r2SCAN meta-GGA predicts that Cl substituting for Cu at the (112)[1-10] symmetric tilt grain boundary in θ-CuAl2 (substituting for Cu 1.3 Å from the boundary plane, one solute atom per 0.83 nm²) (remark: not checked against measurements; the solute relaxes over 1 Å off that site) has a segregation energy from its most stable form, off the lattice sites beside an empty Cu site, in bulk CuAl2 (negative if bound) of -0.84 eV.

DFT (PBEsol) gives Cl substituting for Cu at the coincidence interface of Al-terminated θ-CuAl2(001) with TiN(001) (one solute atom per 0.72 nm², matched at 1:4 surface cells, rotated by 0°, TiN strained by 0.3% and 0.3%) (remark: not checked against measurements; an idealized interface, with no sites tried inside the TiN; the solute relaxes over 1 Å off that site) a segregation energy from its most stable form, off the lattice sites beside an empty Cu site, in bulk CuAl2 (negative if bound) (most stable site) of -1.03 eV.